Calculated properties

When an O atom (bonded to 1 In and 2 Ga; 2.86 Å from the defect) at an O vacancy holding one H (charge -1; as H on metal; the missing O was bonded to 1 In and 2 Ga; nearest metals Ga at 1.5 Å, Zn at 1.6 Å, Zn at 2.3 Å, Ga at 2.5 Å and Ga at 3.0 Å) in InGaZnO4 in the amorphous phase is calculated with HSE06 on r²SCAN geometries (remark: such values missed their lab check; a learned potential made the glass; metals trap two of the electrons, and in HSE06 such forms are almost never as stable as charge +1), the nuclear quadrupole coupling constant C_Q of ¹⁷O is 6.23 MHz.

When the reaction Si3H8* → SiH3SiH2* + SiH3* on Ni/Si-terminated NiSi(010) (axes b < a < c) is calculated with harmonic transition-state theory on optB88-vdW//rev-vdW-DF2 (remark: the same calculation in rev-vdW-DF2 missed its lab check on barriers), the log10 of the reaction probability per gas-surface collision at 300 °C is -0.8.

We ran DFT-r2SCAN on substitutional C on the O site adjacent to substitutional N on the O site in monoclinic Ga2O3 (charge -1, at a 3-fold site of O, C1 but nearly Cs symmetry, local vibrational mode: the highest of 2) (remark: may lie within the host's longitudinal optical band) and found that its fractional contribution of the defect's carbon atom to the kinetic energy of the mode is 0.76 and its fractional contribution of the defect's nitrogen atom to the kinetic energy of the mode is 0.15.

We ran transition-state theory on optB88-vdW//r²SCAN+rVV10 on the reaction N-H* + SiH3(NSi2H6) → N-SiH2(NSi2H6)* + H2 on amorphous Si3N4 surface with 4.3 NH2 nm⁻² and 4.3 NH nm⁻² (10 Pa gas pressure, 1.16 nm² cell) (remark: not checked against measurements; its edge-sharing tetrahedra may be unusually reactive; one patch of a glass that a learned potential made; the slab has a lower form; with estimated vibrations) and found that its Arrhenius activation energy for desorption of the gaseous product at 250 °C is 0.02 eV and its log10 k in s⁻¹ for the product desorption step at 250 °C is 12.4.